First-principles data

- LaPtAuAl$_{5}$ intermetallic [Imm2, no. 44], (100) slab, 8.3 Å thin film: r²SCAN calculated band gap 0.00 eV
- Ag$_{3}$Bi$_{4}$LiO$_{8}$Se$_{4}$Zr$_{2}$ [C222, no. 21]: HSE calculated band gap 1.49 eV
- ordered Sn$_{0.5}$Ge$_{0.5}$O$_{2}$ [C2/m, no. 12], (001) slab, 14.8 Å thin film: HSE12 calculated band gap 4.63 eV
- LaRuNiAs2 [P4/nmm]: BEEF-vdW calculated band gap 0.00 eV
- barium nickel silicide (BaNiSi) [P4/nmm, no. 129], (101) slab, 11.1 Å thin film: r²SCAN calculated band gap 0.00 eV
- TiCr$_{2}$ intermetallic, film, in (10-10) orientation,, approximately 8 Å thick, with Mo on the outermost Cr sites: HSE calculated band gap 0.00 eV
- Ga2SeS [Pm]: rVV10 calculated band gap 0.70 eV
- Sr2Pd2CuGe3 [Pm]: vdW-DF2 calculated band gap 0.00 eV
- ScZrNi$_{2}$ intermetallic [Fm-3m, no. 225]: HSE calculated band gap 0.00 eV
- sodium hafnium iodide (Na$_{2}$HfI$_{6}$) [R-3, no. 148]: mBEEF calculated band gap 2.65 eV
- Pu4SO3F4 [I-42m]: r²SCAN (remark: doubtful) calculated band gap 0.00 eV
- Zr$_{4}$FeAg intermetallic [P4/mcc, no. 124]: HSE calculated band gap 0.00 eV